tetragonal diiron boride was studied in DFT-r2SCAN, where its magnetisation μ0M in r2SCAN equals 1.97 T.

Sc5MgCo4 in P4/mmm was studied in DFT-r2SCAN, where its magnetisation μ0M in r2SCAN equals 0.10 T.

Within DFT-r2SCAN, Ni2Rh in I4/mmm is found to have a magnetisation μ0M in r2SCAN of 0.85 T, a self-consistent anisotropy field in r2SCAN of 7.6 T, a self-consistent bound on the energy product in r2SCAN of 143 kJ/m³ and a self-consistent magnetic hardness κ in r2SCAN of 2.12.

Within DFT-r2SCAN, LaO(O2) in Cmcm is found to have a magnetisation μ0M in r2SCAN of 0.00 T.

CoPt4 in I4/mmm was studied in DFT-r2SCAN, where its magnetisation μ0M in r2SCAN equals 0.55 T, its self-consistent anisotropy field in r2SCAN equals 4.3 T, its self-consistent bound on the energy product in r2SCAN equals 61 kJ/m³ and its self-consistent magnetic hardness κ in r2SCAN equals 1.97.

Fe6CoGe in R-3m was studied in DFT-r2SCAN, where its magnetisation μ0M in r2SCAN equals 2.19 T, its self-consistent anisotropy field in r2SCAN equals 0.8 T, its self-consistent bound on the energy product in r2SCAN equals 896 kJ/m³ and its self-consistent magnetic hardness κ in r2SCAN equals 0.44.

FeNi6Ti in P4/mmm was studied in DFT-r2SCAN, where its magnetisation μ0M in r2SCAN equals 0.69 T.

Al3Mn4Ti2 in P-3m1 was studied in DFT-r2SCAN, where its magnetisation μ0M in r2SCAN equals 0.00 T.

Within DFT-r2SCAN, Fe3MnZr2 in R-3m is found to have a magnetisation μ0M in r2SCAN of 0.91 T, a self-consistent anisotropy field in r2SCAN of 1.4 T, a self-consistent bound on the energy product in r2SCAN of 165 kJ/m³ and a self-consistent magnetic hardness κ in r2SCAN of 0.88.

Within DFT-r2SCAN, Fe2Ge3Mn3 in P6_3/mcm is found to have a magnetisation μ0M in r2SCAN of 1.55 T.